DFT results

ZrNb2C2 [Immm] by r2SCAN => theoretical density 7.06 g/cm3, formation energy ΔE_cp relative to the most competing phases 14 meV per atom, E_coh 7.50 eV atom⁻¹, DOS at the Fermi level 0.29 per eV per atom
NaPb3PmO5 [Pmma] by r2SCAN => theoretical density 6.77 g/cm3, formation energy ΔE_cp relative to the most competing phases 91 meV per atom
Mg3ZrO5 [C2/m] by r2SCAN => theoretical density 4.57 g/cm3, formation energy ΔE_cp relative to the most competing phases 46 meV per atom, E_coh 5.96 eV atom⁻¹
Mn3Sc4In6Al11O36 [P321] by r2SCAN => theoretical density 5.03 g/cm3, formation energy ΔE_cp relative to the most competing phases 45 meV per atom, E_coh 5.88 eV atom⁻¹
K2Ba2GaGe2 [Pmmn] by r2SCAN => theoretical density 3.32 g/cm3, formation energy ΔE_cp relative to the most competing phases 22 meV per atom, E_coh 2.80 eV atom⁻¹, DOS at the Fermi level 0.42 per eV per atom
Ta2Ir5Si [P-4m2] by r2SCAN => theoretical density 17.94 g/cm3, formation energy ΔE_cp relative to the most competing phases 89 meV per atom, E_coh 7.72 eV atom⁻¹, DOS at the Fermi level 0.31 per eV per atom
Sc2O2(SeO3) [P21/c], spin-unpolarized by r2SCAN+rVV10 => theoretical density 3.52 g/cm3, E_coh 5.85 eV atom⁻¹
LaTi4Pd2 [P42/mnm] by r2SCAN => theoretical density 6.46 g/cm3, formation energy ΔE_cp relative to the most competing phases 92 meV per atom, E_coh 4.75 eV atom⁻¹, DOS at the Fermi level 0.78 per eV per atom
Mn2Ni3Si3 [Cmcm], spin-unpolarized by r2SCAN => theoretical density 7.07 g/cm3, E_coh 4.57 eV atom⁻¹, DOS at the Fermi level 0.682 per eV per atom
GeSbBr8 [P-1] by r2SCAN+rVV10 => theoretical density 4.04 g/cm3, formation energy ΔE_cp relative to the most competing phases 14 meV per atom, E_coh 2.46 eV atom⁻¹
Fe2NbSb [P3m1] by r2SCAN+rVV10 => theoretical density 8.68 g/cm3, formation energy ΔE_cp relative to the most competing phases 70 meV per atom, E_coh 4.99 eV atom⁻¹, DOS at the Fermi level 0.27 per eV per atom
tin(IV) pyrophosphate (SnP2O7) [R-3] by r2SCAN => theoretical density 3.51 g/cm3, formation energy ΔE_cp relative to the most competing phases 6 meV per atom, E_coh 5.22 eV atom⁻¹
NiPt [Pmma] by r2SCAN => theoretical density 16.01 g/cm3, formation energy ΔE_cp relative to the most competing phases 38 meV per atom, E_coh 5.26 eV atom⁻¹, DOS at the Fermi level 0.86 per eV per atom
rubidium fluoride (RbF) [Cmcm] by r2SCAN => theoretical density 4.17 g/cm3, formation energy ΔE_cp relative to the most competing phases 48 meV per atom, E_coh 3.64 eV atom⁻¹; vs measured: RbF (Fm-3m): cohesive energy 169.8 kcal/mol; RbF (NaCl structure, Fm-3m): density 3.8665 g/cm³
PtSnO3(CO3) [P1] by r2SCAN+rVV10 => theoretical density 6.91 g/cm3, formation energy ΔE_cp relative to the most competing phases 192 meV per atom, E_coh 4.97 eV atom⁻¹
BaVAg6 [P4/nmm] by r2SCAN => theoretical density 8.11 g/cm3, formation energy ΔE_cp relative to the most competing phases 69 meV per atom, E_coh 3.05 eV atom⁻¹, DOS at the Fermi level 0.40 per eV per atom
PtSiS [Pca21] by r2SCAN => theoretical density 8.64 g/cm3, formation energy ΔE_cp relative to the most competing phases -66 meV per atom, E_coh 5.26 eV atom⁻¹
Mn2BiTe [Pnma] by r2SCAN => theoretical density 7.60 g/cm3, formation energy ΔE_cp relative to the most competing phases 106 meV per atom, E_coh 2.97 eV atom⁻¹, DOS at the Fermi level 0.43 per eV per atom
Ti2Mo3Al5 [C2/m] by r2SCAN => theoretical density 5.61 g/cm3, formation energy ΔE_cp relative to the most competing phases 43 meV per atom, E_coh 4.76 eV atom⁻¹, DOS at the Fermi level 0.43 per eV per atom
Y9Fe4Ni2 [P-1] by r2SCAN => theoretical density 5.33 g/cm3, E_coh 4.33 eV atom⁻¹, DOS at the Fermi level 0.813 per eV per atom
Re2RuZn2P3 [P3m1] by r2SCAN+rVV10 => theoretical density 9.80 g/cm3, formation energy ΔE_cp relative to the most competing phases 236 meV per atom, E_coh 4.75 eV atom⁻¹, DOS at the Fermi level 0.33 per eV per atom
CuNi2PtO5 [P-1] by r2SCAN+U => theoretical density 7.95 g/cm3, formation energy ΔE_cp relative to the most competing phases 86 meV per atom
CuSn3As5 [Cm] by r2SCAN+rVV10 => theoretical density 5.75 g/cm3, formation energy ΔE_cp relative to the most competing phases 87 meV per atom, E_coh 3.31 eV atom⁻¹, DOS at the Fermi level 0.19 per eV per atom
TiRuO4 [Cmmm] by r2SCAN => theoretical density 5.59 g/cm3, formation energy ΔE_cp relative to the most competing phases 62 meV per atom, E_coh 5.92 eV atom⁻¹, DOS at the Fermi level 0.10 per eV per atom